ZrTi3Ge2 in I4mm, #107, neutral Zr vacancy, 30-atom cell, from the pure elements by r2SCAN → formation energy 4.11 eV
Cs2SrMgBi2 in P-4m2, #115, neutral Cs vacancy, 24-atom cell, from the pure elements by WC (remark: doubtful: it includes the strain energy of another functional's geometry) → formation energy 2.53 eV
Zn2Cr3GaSe8 in R-3m, neutral Se vacancy (next to 3 Cr and 1 Zn), 28-atom cell, from the pure elements by LDA (remark: not the ground state; doubtful: it includes the strain energy of another functional's geometry) → formation energy 2.90 eV
Fe3PtPd3Ni5 in Pm, neutral Fe-on-Pd antisite (next to 4 Fe, 3 Ni, 3 Pd and 2 Pt), 24-atom cell, from the pure elements by HSE06 (remark: doubtful: it includes the strain energy of another functional's geometry) → formation energy 0.01 eV
Ti5MoCu2 in I4/mmm, #139, neutral Ti vacancy (next to 2 Cu, 4 Mo and 8 Ti), 32-atom cell, from the pure elements by PET-OMat-S (machine-learned potential) → formation energy 1.24 eV
SrSnSeTe in Pmm2, #25, neutral Sn-on-Te antisite defect, 32-atom cell, from the pure elements by r2SCAN+rVV10 (remark: doubtful) → formation energy 2.83 eV
SnGe2Te3 in P3m1, neutral Ge vacancy (site 1 of 2), 24-atom cell, from the pure elements by rVV10 (remark: doubtful) → formation energy 0.77 eV
YPdGa2Al4 in P4/mmm, neutral Pd vacancy, 32-atom cell, from the pure elements by r2SCAN → formation energy 3.39 eV